First-principles data

## ordered Si<sub>0.625</sub>Ge<sub>0.375</sub> (Cm)
RPA@r2SCAN results
formation energy from the elements: 0.01 eV atom⁻¹